As measured, unstrained SiO2 (amorphous, fused quartz) has a refractive index of 1.46 (visible). As measured, unstrained SiO2 (phase not stated) has an electronic permittivity of 2.3 (from n squared). silica (P2₁/c) ((001) biaxial strain, ε_∥ = -2.4%, ε_⊥ = 0) was studied in PBEsol, where its lowest zone-center optical phonon frequency (negative if imaginary) equals 24.29 cm^-1, its average ε_∞ equals 2.321 and its zero-frequency electronic refractive index (directional average) equals 1.524.

Ba2Zn4AlGaIn2 (Amm2) was studied in PBEsol, where its cell volume per atom equals 23.2 Å^3/atom.

Within r²SCAN, SnHfPb₂O₆ (Imm2) (remark: without LO-TO splitting) is found to have a top zone-centre optical mode of 810 cm^-1.

LaMgNO (P4/mmm) was studied in PBEsol (remark: doubtful: the gap is so narrow that the bands may be crossed or inverted), where its calculated energy gap equals 0.07 eV.

ordered Sn₀.₂₅Ge₀.₃₇₅Si₀.₃₇₅ (Cm) was studied in r²SCAN, where its mass per unit volume equals 4.580 g/cc, its mean distance to the closest neighbouring atom equals 2.446 angstrom, its cell parameter a equals 13.63 angstrom, its b-axis lattice constant equals 4.099 angstrom, its c-axis length equals 7.110 angstrom and its lattice parameter β (conventional cell) equals 99.94 °.

hafnium monosulfide (I4₁md) was studied in r²SCAN, where its calculated energy gap equals 0.15 eV.

In₅AgCa (P4/mmm) was studied in r²SCAN, where its cell volume per atom equals 25.1 Å^3/atom.

Within HSE06, NbPdAl (P63/mmc) (on the lattice of NbPdGa) is found to have a calculated energy gap of 0.00 eV.